Q: What does DFT (PBEsol) give for Ga5Al2N7 (space group Imm2) (Imm2 order with 43% unlike pairs)?
A: The configurational energy relative to the ordered Imm2 structure containing 29% unlike pairs is -0.693 meV atom⁻¹.